DFT results

Q: What does r²SCAN, with a whole hole give for hexagonal Al3Mn4Mo3Sc2C6 (P-62m) (element: C, hole: whole) (remark: may be 1 to 2 eV off in a magnet with no gap)?
A: The C K-edge energy at the first inflection point (full core hole) is 282.3 eV, the C K-edge first-peak energy with a full core hole is 285.6 eV and the C K-edge XAS energy at maximum intensity, E_max (FCH) is 285.6 eV.

Q: What does r²SCAN+rVV10 give for rhombohedral ordered AlGe0.5Si0.5Te3 (R3)?
A: The V/N is 29.2 Å3/atom.

Task: estimate the HSE06 hybrid DFT result for tetragonal BeMgTe2 (I-42d) (remark: with a line 90% as strong at 409 cm⁻¹).
Answer: ν of the strongest IR band at the HSE06 level 436 1/cm

Task: estimate the r²SCAN+rVV10 result for Mn2InTiTe5 (Pm).
Answer: V/N 30.0 Å3/atom

Task: estimate the r²SCAN+U result for Ni3(PO4)2 (R-3m) (remark: the crystal is unstable).
Answer: O2 release energy 4.34 eV per molecule

Q: What does r²SCAN+U give for monoclinic MnGeO5B (P21/c)?
A: The V/N is 9.1 Å3/atom.

Task: estimate the r2SCAN meta-GGA result for monoclinic HfInAuO5 (P21/c).
Answer: V/N 13.5 Å3/atom

Task: estimate the HSE06 hybrid DFT result for monoclinic Cu3GeO4 (C2/m).
Answer: V/N 11.3 Å3/atom

Task: estimate the r2SCAN meta-GGA result for orthorhombic GaMnSi (Pmma).
Answer: V/N 14.0 Å3/atom

Q: What does r²SCAN+U give for monoclinic PdNiBa2O5 (C2/m)?
A: The site magnetic moment (max.) is 0.84 μB, the μ0M is 0.00 T and the lowest energy among non-FM spin configurations, referenced to FM is -34 meV per magnetic atom.

Q: What does r2SCAN meta-GGA give for a tetragonal WTaFeMnSr2Ba2O12(120) slab (P-4)?
A: The surface energy γ is 1.12 J/m².

Task: estimate the r2SCAN meta-GGA result for spinel V2CuS4.
Answer: site magnetic moment (max.) 1.47 μB, μ0M 0.29 T, magnitude of the spin polarization at the Fermi level 99 % and lowest energy among non-FM spin configurations, referenced to FM 13 meV per magnetic atom

Q: What does r²SCAN+U give for hexagonal TiGaSc2O6 (P63/mmc)?
A: The heat of formation is -3.07 eV/atom.

Task: estimate the r²SCAN+rVV10 result for Ga2TiS5 (P-1).
Answer: heat of formation -1.02 eV/atom

Task: estimate the r²SCAN+rVV10 result for NiCu2GeP4 (P1).
Answer: heat of formation -0.20 eV/atom

Q: What does r2SCAN meta-GGA give for monoclinic W2Cr2O9 (C2/c)?
A: The heat of formation is -2.30 eV/atom.